| compound | space group | system | method | remark | result |
|---|---|---|---|---|---|
| Cd6S2Se3Te | No. 156 | - | HISS | - | calculated widest gap near the Fermi level 1.001 eV; calculated gap between filled and empty levels 1.001 eV |
| LaCrCl3F3 | Fmm2 | - | DFT-PBEsol | - | calculated band gap 1.45 eV |
| RbSbO2 | C2/c | (001) surface, 7.0 Å film | DFT-HSE06 | - | calculated band gap 3.42 eV |
| (100) Ta8Pt surface | No. 139 | thickness t = 9.6 Å | DFT-r2SCAN | - | mean distance to the nearest neighbour 2.769 Å; distance between the film's outermost nuclei 7.830 Å; shortest distance between two atoms 2.745 Å |
| CdTiTeO6 | No. 149 | - | DFT-r2SCAN | - | volume 12.3 Å³ per atom |
| silver ditungstate | No. 2 | Co-on-Ag substitution (site 1 of 2), substituted fraction x = 1/8 | DFT-HSE06 | doubtful: the moment doesn't fit the electron count, so bands are partly filled on this k-mesh | calculated widest gap near the Fermi level 2.582 eV; calculated gap between filled and empty levels 0.000 eV; net spin moment of the cell 3 μB; largest spin moment on one atom 2.623 μB |
| (101) Y2ScIn2 surface | No. 127 | thickness t = 7.6 Å | DFT (LDA) | - | density of states within about 0.2 eV of the Fermi level 1.379 states/eV per atom |
| (110) VInF3 surface | No. 12 | thickness t = 11.1 Å | DFT-r2SCAN | - | mean distance to the nearest neighbour 2.020 Å; distance between the film's outermost nuclei 9.701 Å; shortest distance between two atoms 1.916 Å |
| (100) Ta6WC7 surface | No. 12 | thickness t = 9.8 Å | DFT-r2SCAN | - | mean distance to the nearest neighbour 2.090 Å; distance between the film's outermost nuclei 9.241 Å; shortest distance between two atoms 2.015 Å |
| BiNbO4 | P-1 | S substituting for O (site 6 of 8), 1 in 16 | DFT-PBEsol | - | substitution energy 3.31 eV |
| (010) SrPtZn surface | No. 62 | thickness t = 4.4 Å | r²SCAN+SOC | - | density of states within about 0.2 eV of the Fermi level 0.237 states/eV per atom |
| PbSnSe2 | No. 2 | neutral Pb monovacancy (site 1 of 2), 24-atom supercell, referenced to the pure elements | DFT-PBEsol | - | formation energy 1.39 eV |
| Hf2SnS5Te | No. 156 | - | rVV10 | - | density of states within about 0.4 eV of the Fermi level 0.156 states/eV per atom |
| BaMgAg | P4/nmm | (100) surface, 4.7 Å film | DFT-HSE06 | - | work function 2.25 eV |
| Ga2Al5BAs8 | No. 42 | neutral As monovacancy (site 2 of 4), calculated in a cell of 32 atoms | BEEF-vdW | doubtful | net spin moment of the cell 0.996 μB |
| MgCd3S4 | No. 156 | - | DFT-r2SCAN | - | calculated widest gap near the Fermi level 1.970 eV; calculated gap between filled and empty levels 1.970 eV |
| Ti2In | I4/mmm | - | SOGGA | - | density of states within about 0.4 eV of the Fermi level 0.994 states/eV per atom |
| Sr4Cu4Bi3Sb | No. 44 | - | DFT-PBEsol | - | volume 26.3 Å³ per atom |
| (010) PtAg surface | No. 59 | thickness t = 4.7 Å | PET-OMAD-S (machine-learned potential) | - | surface energy 1.31 J/m² |
| MgZnCdHgTe4 | No. 82 | - | DFT (LDA) | - | calculated band gap 0.65 eV |
| Y8CN3 | No. 166 | neutral C monovacancy, calculated in a cell of 48 atoms | TM | - | density of states within about 0.4 eV of the Fermi level 0.816 states/eV per atom |
| Cs4AuHCl2 | No. 10 | Se-on-Cl substitution (site 1 of 2), substituted fraction x = 1/8 | DFT-r2SCAN | doubtful | largest spin moment on one atom 0.786 μB |
| (0001) Cu4Al surface | No. 164 | thickness t = 20.3 Å | HSE12s | doubtful | work function 4.83 eV |
| (001) Ag3In surface | No. 59 | thickness t = 15.3 Å | TM | - | density of states within about 0.2 eV of the Fermi level 0.275 states/eV per atom |